[hybrid DFT (HSE06)] wurtzite gallium(III) nitride, F-F pair (F_i–F_i), charge -1, spin 1/2, about Cs symmetry, nucleus: Ga with 4 N at 1.96 to 1.97 Å, 1.96 Å from the atom with the most spin: ⁶⁹Ga quadrupolar coupling constant CQ = 20.5 MHz, η = 0.83, N↑ − N↓ in the atom's Voronoi cell = -0.005 electrons, integrated s spin density inside the atomic PAW sphere = -0.003 electrons, Np↑ − Np↓ in the atom's PAW sphere = -0.007 electrons, d-projected spin magnetization within the atom's PAW sphere = 0.003 electrons